Calculated properties

tetragonal Zn₄HgCl₆ (space group #115) by r2SCAN → cell volume per atom 25.7 Å³ per atom
cubic FeSr₂H₆ (space group #225) by the Bethe-Salpeter equation (on r²SCAN's bands) → Bethe-Salpeter binding energy Eb of the first singlet exciton 1.340 eV, singlet–triplet exchange splitting of the lowest exciton 442.3 meV
orthorhombic PdNa₂S₂ (space group #36) by r2SCAN → static dielectric constant 10.8
orthorhombic Zn₂Ba (space group #74) by r²SCAN+rVV10 → net magnetization 0.00 μB per atom